isolated Mo adatom on one Rh layer pseudomorphic with Cu(111) by transition-state theory on PBEsol (remark: not checked against measurements; the added element's arrangement is assumed; the prefactor is assumed, and may be tenfold off) → adatom hop rate per path along the easy diffusion direction at 25 °C 5.3e+07 s⁻¹, adatom hop rate per path along the easy diffusion direction at 100 °C 6.9e+08 s⁻¹, adatom hop rate per path along the easy diffusion direction at 250 °C 1.4e+10 s⁻¹, adatom hop rate per path along the easy diffusion direction at 400 °C 8e+10 s⁻¹
Cu/Al(2 ML)/Ru(0001) (single adatom, pseudomorphic film) by transition-state theory on r²SCAN+rVV10 (remark: not checked against measurements; the adatom is metastable, as it's lower once it enters or rearranges the surface; the added element's arrangement is assumed; only a scale, as the barrier is under 3 kT) → adatom hop rate per path along the easy diffusion direction at 25 °C 1.3e+12 s⁻¹, adatom hop rate per path along the easy diffusion direction at 100 °C 1.5e+12 s⁻¹, adatom hop rate per path along the easy diffusion direction at 250 °C 1.8e+12 s⁻¹, adatom hop rate per path along the easy diffusion direction at 400 °C 2e+12 s⁻¹
a single Bi adatom on Mo(110) by transition-state theory on r²SCAN+rVV10 (remark: this method missed its lab check on barriers) → adatom hop rate per path along the easy diffusion direction at 25 °C 2400 s⁻¹, adatom hop rate per path along the easy diffusion direction at 100 °C 140000 s⁻¹, adatom hop rate per path along the easy diffusion direction at 250 °C 1.4e+07 s⁻¹, adatom hop rate per path along the easy diffusion direction at 400 °C 1.8e+08 s⁻¹